Crystal & Space group & Case & Functional & Minimum Ti–Ti nearest-neighbor distance [Å] & Minimum Ti–Al nearest-neighbor distance [Å] & Minimum Ti–Rh nearest-neighbor distance [Å] & Minimum Al–Al nearest-neighbor distance [Å] & Minimum Al–Rh nearest-neighbor distance [Å] & Minimum Rh–Rh nearest-neighbor distance [Å] \\
\hline
RhAl & Pm-3m & randomly distributed Ti_Al substitutional defects, concentration 12% on the aluminum sublattice, 6.1 per 100 sites overall & GGA-PBEsol & 3.03 & 2.94 & 2.56 & 2.95 & 2.56 & 2.94 \\